DFT results

[r2SCAN+rVV10] Pu₂Br₄F (#166): density of states at the Fermi energy including spin-orbit interaction = 1.25 per eV per atom
[r2SCAN] Ni₅Sb (#67): density of states at the Fermi energy including spin-orbit interaction = 1.10 per eV per atom
[r2SCAN] YHfPd₆ (#123): density of states at the Fermi energy including spin-orbit interaction = 0.20 per eV per atom
[r2SCAN] TaCo3In2 (P4/mmm): density of states at the Fermi energy including spin-orbit interaction = 0.33 per eV per atom
[r2SCAN+rVV10] SrAg2SiTe4 (I222): density of states at the Fermi energy including spin-orbit interaction = 0.02 per eV per atom
[r2SCAN] La₂CoPt (#38): density of states at the Fermi energy including spin-orbit interaction = 0.59 per eV per atom, cohesive energy with SOC = 4.91 eV atom⁻¹
[r2SCAN] HfZrIrPd (#216): density of states at the Fermi energy including spin-orbit interaction = 0.75 per eV per atom
[r2SCAN] La₂MgAu₄Ga₃ (#115): density of states at the Fermi energy including spin-orbit interaction = 0.57 per eV per atom
[r2SCAN] MnPd₅Sb (#123): density of states at the Fermi energy including spin-orbit interaction = 0.27 per eV per atom
[r2SCAN] Hf₂V₃Ni (#166): density of states at the Fermi energy including spin-orbit interaction = 0.90 per eV per atom, cohesive energy with SOC = 5.25 eV atom⁻¹
[r2SCAN] IrPt₇ (#225): density of states at the Fermi energy including spin-orbit interaction = 1.58 per eV per atom, cohesive energy with SOC = 5.26 eV atom⁻¹
[r2SCAN+rVV10] FrHg₂F₇ (#65): density of states at the Fermi energy including spin-orbit interaction = 0.26 per eV per atom